Computed values

| Compound | Space group | System | Theory | Result |
|---|---|---|---|---|
| SnGeSi4N8 | Pm, monoclinic | under biaxial strain of -1% in the (001) plane | GFN1-xTB (tight binding) | mean atomic volume 11.6 Å³/atom |
| Hf2Zr5N7 | C2/m, monoclinic | ordered C2/m structure with 38% unlike-atom pairs | DFT-PBE | formation energy -1.95 eV/atom |
| ZrTa6C7 | R-3m, rhombohedral | - | PET-OMat-S (machine-learned potential) | B0 295 GPa |
| Zn7S2Se5 | R3m | - | SevenNet-l3i5 (machine-learned potential) | Voigt–Reuss–Hill shear modulus 23.41 GPa; aggregate Young's modulus Y (VRH) 62.38 GPa; C11 99.69 GPa; C12 46.38 GPa; C13 39.53 GPa; C33 107.9 GPa |
| MoSeTe | P63mc, hexagonal | - | PBE+D3(BJ) | electron effective mass 0.50 mₑ |
| MgCd2ZnSe4 | I-4, tetragonal | under biaxial strain of -2.4% in the (001) plane | HSE06@PBE | calculated minimum direct band gap 1.950 eV |
| KIn2Cl3 | Immm, orthorhombic | - | DFT-PBEsol | density ρ 3.374 g/cm³; average nearest-neighbour interatomic distance 3.113 angstrom; cell length a 4.422 angstrom; b 6.245 angstrom; cell parameter along the c axis 13.37 angstrom; mean distance between the indium site and the 6 closest atoms 3.146 angstrom |
| Mg3Se2S | Cmc21, orthorhombic | +1.5% biaxial (010) strain at constant perpendicular cell length | DFT-PBEsol | average nearest-neighbour interatomic distance 2.511 angstrom; shortest S nearest-neighbour distance 2.470 angstrom; d_max from S to its first coordination shell 2.481 angstrom |